DFT results

Formula, Case, Functional, Remark, ²⁷Al Fermi contact coupling A_iso [MHz], Axial part b of the aluminum-27 hyperfine interaction (A∥ = A_iso + 2b) [MHz]
sapphire (Al₂O₃), "vanadium-for-Al substitution, charge -1, spin 3/2, about C3 symmetry, nucleus: Al with 6 O at 1.84 to 2.01 Å, 2.78 Å from the atom with the most spin, mean of 3 alike", HSE06 hybrid DFT, the isotropic part lacks core polarization, 1.16, 0.84
AlN, "Hf–S defect pair (Hf_{Al}–S_{N}), charge +1, spin 1/2, about Cs symmetry, nucleus: Al with 3 N at 1.85 to 1.86 Å and 1 S at 2.21 Å, 3.83 Å from the atom with the most spin", HSE06 hybrid DFT, the isotropic part lacks core polarization, 42.4, 3.72